Calculated properties

Interstitial oxygen (Oᵢ) in Ta₃B₂ [P4/mbm, no. 127] was studied in r2SCAN, where its binding energy of one added O atom equals 0.95 eV, its volume that one added O atom takes up equals 7.9 Å³ and its change of the cell's net moment with one O atom added equals 0.00 μB.

Al2BiSb [I-42d] was studied in r²SCAN+rVV10, where its bulk modulus equals 52 GPa.

Within ensemble Monte Carlo (on r²SCAN's valleys corrected by HSE06), Ca₃BN₃ [P4/mmm, no. 123] (bands: hse06, direction: fastest, kelvin: 300, field: 100, length: 50) is found to have a maximum drift velocity of electrons of 1.79 10⁷ cm/s, a field at which electrons reach 90% of their maximum velocity of 270 kV/cm, a field at the electrons' peak velocity of 400 kV/cm, a fall of the electrons' velocity between the field of its maximum and twice that field of 23 %, a drift velocity of electrons at 100 kV/cm of 0.94 10⁷ cm/s and a mean energy of electrons at 100 kV/cm of 0.053 eV.

Cu₂HfSn(11-21) [P6₃/mmc, no. 194] was studied in r2SCAN, where its surface energy equals 1.53 J/m2.

LaRhI [P-3m1, no. 164] was studied in r²SCAN+rVV10, where its net moment equals 0.00 μB/atom.

Within r2SCAN, MgZn₂S₃ [Cc, no. 9] is found to have a density of 3.38 g/cm³, an energy above competing phases of 20 meV/atom and a cohesive energy of 3.45 eV/atom.

ErNi₄B [P6/mmm, no. 191] was studied in r2SCAN, where its volume equals 11.9 Å³/atom.

Within r2SCAN, the (010) surface of CsGdMo2O8 [Pccm] is found to have a surface energy of 0.20 J/m2.

Within HSE06, MgZn₂P₂ [P-3m1, no. 164] is found to have a theoretical band gap of 1.26 eV.

Within r2SCAN, Ho₂AlSi₂(121) [Immm, no. 71] (remark: on (121), next to Ho and Si) is found to have a barrier to splitting adsorbed N2 in r2SCAN of 0.81 eV and a barrier to splitting gaseous N2 in r2SCAN of 0.53 eV.

Within HSE06, ordered Sr₀.₅Ca₀.₅HfO₃ [Imm2, no. 44] is found to have a theoretical least direct gap of 5.76 eV.

Cu₂BeGeTe₄ [I-4, no. 82] was studied in HSE06+D3, where its energy of formation equals -0.21 eV/atom.

Within r²SCAN0, Y₈Al₇VO₂₄ [P-1, no. 2] (remark: the magnetic order is undecided) is found to have a net moment of 0.05 μB/atom.

Within r2SCAN, Sr₂SnO₄ (strontium orthostannate) [Cmce, no. 64] is found to have an energy of formation of -2.64 eV/atom.

Within r²SCAN+rVV10, AgIn₁₅As₁₆ [I-43m, no. 217] is found to have a volume of 27.9 Å³/atom.

Within r²SCAN, against HSE06's band edges, a lead atom occupying a tellurium lattice site (PbTe) in SrTe₃O₈ [P4₂/m, no. 84] is found to have a defect's deepest level, from the nearer band edge of 1.42 eV.

CuIn₃P₂Te₂ [P-4m2, no. 115] was studied in r²SCAN+rVV10, where its theoretical band gap equals 0.29 eV.

Within r2SCAN, Ca₂NbO₄(121) [Pbam, no. 55] (remark: may be polar) is found to have a surface energy of 1.02 J/m2.

Within r²SCAN+rVV10, Ag2CdSnSe3S [Pc] is found to have an energy of formation of -0.40 eV/atom.

TlPaO₃ [Pm-3m, no. 221] was studied in r2SCAN, where its electronic permittivity by r2SCAN equals 5.54.

rock-salt YBi [Fm-3m] was studied in r²SCAN+rVV10, where its energy of formation equals -1.14 eV/atom. Experimentally, it has a formation enthalpy of -44 kcal/mol (NaCl type).

Sr₇NiRu₈F₄₈ [P1, no. 1] was studied in HSE06, where its theoretical band gap equals 2.28 eV.

YSb₃Te₆ [P2₁/m, no. 11] was studied in r²SCAN+rVV10, where its net moment equals 0.00 μB/atom.

Ba₄VN₄ [P-1, no. 2] was studied in r2SCAN, where its net moment equals 0.00 μB/atom.

The (01-12) surface of L11 PtCu [R-3m] was studied in r2SCAN, where its work function equals 5.31 eV.

Interstitial cobalt (Coᵢ) in ordered GaSb₀.₁₂₅As₀.₈₇₅ [F-43m, no. 216] was studied in the study of a defect (r²SCAN, against HSE06's band edges), where its defect's formation energy in mid-gap, under the growth that favours it equals 1.83 eV and its interstitial's formation energy in mid-gap, from its element equals 1.76 eV.

ZrTaC [Pnma, no. 62] was studied in r2SCAN, where its bulk modulus equals 197 GPa.

Mn₃FeGe₂ [Amm2, no. 38] was studied in r2SCAN, where its density equals 7.30 g/cm³, its energy above competing phases equals 81 meV/atom, its cohesive energy equals 3.77 eV/atom and its states at Fermi level equals 0.43 per eV per atom.

LiCu₇In₈S₁₆ [I-4, no. 82] was studied in r²SCANh, where its density equals 4.58 g/cm³ and its energy above competing phases equals 1 meV/atom.

Mn2Fe3Al4 [P-3m1] was studied in r2SCAN, where its volume equals 13.1 Å³/atom.

Ta₂C (tantalum hemicarbide) [Pbcn, no. 60] was studied in r2SCAN, where its elongation of the equilibrium shape equals 1.06, its flatness of the equilibrium shape equals 1.01, its share of the equilibrium shape on its main form of face equals 33 %, its mean surface energy of the equilibrium shape equals 3.17 J/m², its formation energy of a 5 nm particle equals -0.300 eV per atom and its sphericity of the equilibrium shape equals 0.95.

Sr6Sb3O2 [I4/mmm] was studied in r²SCAN+rVV10, where its net moment equals 0.00 μB/atom.